First-principles data

## tetragonal BiHf2SbTi2 (space group No. 107)
r2SCAN results
calculated electronic band gap: 0.00 eV

## LaHfSbO6 (space group P312), -1% biaxial strain in the (11-20) plane
MS1 results
strong optical absorption onset E_onset at 10 μm⁻¹: 4.787 eV
optical reflectivity at a wavelength of 589 nm: 11.41 %
refractive index at a wavelength of 589 nm: 2.020
k (589 nm): 0.000
refractive index at a wavelength of 193 nm: 2.433
k (193 nm): 0.439

## trigonal B2F2O3Pb (space group No. 157)
SCAN+rVV10 results
formation energy per atom: -2.65 eV atom⁻¹

## monoclinic Cl2HTl (space group No. 11)
HSE06+BSE results
589 nm refractive index with excitonic contributions included: 2.144

## trigonal silver fulminate (AgNCO) (space group R-3)
LDA results
remark: doubtful: it includes the strain energy of another functional's geometry
formation energy per atom: 0.30 eV atom⁻¹

## PSF3 (space group Pmn21)
HSE06+D3 results
calculated minimum direct energy gap: 6.128 eV
hole effective mass (harmonic mean over directions): 2.210 m₀

## monoclinic C2Cr2MoTa (space group No. 6)
r2SCAN results
average distance from the Ta site to its 3 nearest neighbors: 2.136 Å

## LiF2H (space group R-3m), +3% biaxial strain in the (11-20) plane
LDA results
volume: 8.3 A^3/atom

## AgCu2PbSe4 (space group I-42m)
r2SCAN results
volume: 24.6 A^3/atom

## orthorhombic CrIr5 (space group No. 65), uud state
r2SCAN results
net magnetization: 0.08 Bohr magnetons per atom

## orthorhombic CuGe (space group No. 71)
LDA results
calculated electronic band gap: 0.00 eV

## C54 Ge2Ti, under biaxial strain of -0.5% in the (010) plane
r2SCAN results
electronic density of states near the Fermi level (within about 0.2 eV): 0.330 states/eV per atom
strain energy: 0.868 meV atom⁻¹
average in-plane stress (tensile positive): -1.854 GPa